Calculated properties

When La2Y3LuO9 (No. 156) is calculated with SevenNet-0 (machine-learned potential), the E_f is -3.5 eV per atom.

We ran r2SCAN on Ni9InSn2 (No. 123) (remark: doubtful: it includes the strain energy of another functional's geometry) and found that its E_f is -0.1 eV per atom.

We ran PBEsol on MoMnCo6 (No. 187) (remark: doubtful) and found that its E_f is 0.0 eV per atom.

We ran PBEsol on RuNi2Cu2Al5 (No. 99) and found that its E_f is -0.5 eV per atom.

We ran PET-OMat-S+D3(BJ) (machine-learned potential) on CdBeSeTe (No. 160) and found that its E_f is -0.3 eV per atom.

When RuZr2N (No. 71) is calculated with rSCAN (remark: doubtful: it includes the strain energy of another functional's geometry), the E_f is -0.7 eV per atom.

When Fe2PtPd (Pmmm) is calculated with AM05 (remark: doubtful: it includes the strain energy of another functional's geometry), the E_f is -0.1 eV per atom.

We ran vdW-DF-C09 on Pt4AuCu5 (No. 123) (remark: doubtful: it includes the strain energy of another functional's geometry) and found that its E_f is -0.1 eV per atom.

When Mg4GaSn5 (No. 123) is calculated with r2SCAN, the E_f is 0.0 eV per atom.

When MgCdHgSe3 (No. 20) is calculated with PBEsol+D3(BJ), the E_f is -0.6 eV per atom.

We ran r2SCAN on BaIn (No. 63) (remark: doubtful: it relaxed to a cell whose proportions differ from the given one's by over 8%) and found that its E_f is -0.5 eV per atom.

We ran RPA@r²SCAN on Na2Li2RhO4 (No. 12) (remark: doubtful: it includes the strain energy of another functional's geometry) and found that its E_f is -1.6 eV per atom.

We ran vdW-DF-cx on In4Ga3P3As4 (R3m) (remark: doubtful: it includes the strain energy of another functional's geometry) and found that its E_f is -0.2 eV per atom.

When PdPt4Ni3 (No. 139) is calculated with PBEsol, the E_f is -0.1 eV per atom.

We ran LAK on SnHg5S3TeSe2 (No. 8) (remark: doubtful: it includes the strain energy of another functional's geometry) and found that its E_f is 0.0 eV per atom.

When CdTiTeO6 (No. 163) is calculated with r2SCAN, the E_f is -2.0 eV per atom.

We ran LDA on Au2In2Sb (No. 164) (remark: doubtful: it includes the strain energy of another functional's geometry) and found that its E_f is 0.0 eV per atom.

When CdSn3S4 (No. 166) is calculated with r2SCAN, the E_f is -0.5 eV per atom.

We ran PBEsol on Ba3Mg2Cu2Bi4 (No. 164) and found that its E_f is -0.6 eV per atom.

When Pd6Au5In (No. 10) is calculated with MACE-MPA-0 (machine-learned potential), the E_f is -0.2 eV per atom.

We ran r2SCAN on ordered SnPbS0.5Se1.5 (No. 156) and found that its E_f is -0.4 eV per atom.

When La3HgO (No. 221) is calculated with WC, the E_f is -1.5 eV per atom.

When SnNbMoS6 (P3m1) is calculated with LDA (remark: doubtful: it includes the strain energy of another functional's geometry), the E_f is -0.8 eV per atom.

We ran PBEsol on C4H12CdI2N4Se4 (Fdd2) (remark: doubtful: it includes the strain energy of another functional's geometry) and found that its E_f is -0.2 eV per atom.